## Rh(CO)2* → Rh(CO)* + CO* on Rh(211)
optB88-vdW//rev-vdW-DF2 results
remark: the same calculation in rev-vdW-DF2 missed its lab check
E_TS − E_IS, with the adsorbed reactant as initial state: 0.18 eV

## cyclo[CCCHCHCH]* → CCHCHCHC* on the Al/Ir-terminated (110) surface of IrAl
rev-vdW-DF2 results
remark: this method missed its lab check; the barrier may be too low, as DFT didn't follow the whole path
E_TS − E_IS, with the adsorbed reactant as initial state: 0.81 eV

## reaction Ru(EtCp)* → Ru(cyclo[C(CHCH3)CHCHCHCH])* + H* on Ru(0001)
rev-vdW-DF2 results
remark: this method missed its lab check
E_TS − E_IS, with the adsorbed reactant as initial state: 0.72 eV

## the reaction Mo(CH2CHCH2)Cp(CO)2* → MoCp(CO)2* + CH2CHCH2* on Mo(110)
optB88-vdW//rev-vdW-DF2 results
remark: the same calculation in rev-vdW-DF2 missed its lab check; it probably has a faster way to split; only an estimate, as no saddle converged
E_TS − E_IS, with the adsorbed reactant as initial state: 0.10 eV
E_TS relative to the gas-phase reactant: -4.75 eV